At the r2SCAN+rVV10 level, ordered GeTe0.25Se0.75 (R3m) shows an E_f of -0.1 eV atom⁻¹.